DFT results

The point defect Mo_Al in wurtzite aluminum nitride (charge 0, spin 1/2, about Cs symmetry, nucleus: Al with 4 N at 1.88 to 1.89 Å, 3.13 Å from the atom with the most spin, mean of 2 alike) was studied in HSE06 (remark: the ground state is unsure), where its aluminum-27 nuclear quadrupole coupling eQV_zz/h equals -2.10 MHz, its EFG asymmetry (Vxx − Vyy)/Vzz equals 0.34, its net unpaired spin inside the atomic Voronoi polyhedron equals 0.004 electrons, its site-projected net spin of s character (PAW sphere) equals 0.002 electrons, its p-orbital spin population in the atom's PAW sphere equals 0.003 electrons and its integrated d spin density inside the atomic PAW sphere equals 0.001 electrons. Within HSE06, Ga on Al's site next to a vacancy of O in α-Al2O3 (R-3c) (charge -1, spin 1/2, about C1 symmetry, nucleus: Al with 5 O at 1.87 to 2.02 Å, 2.59 Å from the atom with the most spin) is found to have an aluminum-27 nuclear quadrupole coupling eQV_zz/h of -7.73 MHz, an EFG asymmetry (Vxx − Vyy)/Vzz of 0.26, a net unpaired spin inside the atomic Voronoi polyhedron of 0.232 electrons, a site-projected net spin of s character (PAW sphere) of 0.064 electrons, a p-orbital spin population in the atom's PAW sphere of 0.056 electrons and an integrated d spin density inside the atomic PAW sphere of 0.011 electrons.